DFT results

* GeSi3O8 (No. 150), P321 chemical order, 12% hetero-pairs: WC (remark: doubtful: it includes the strain energy of another functional's geometry) energy relative to the P3 order -4.461 meV/atom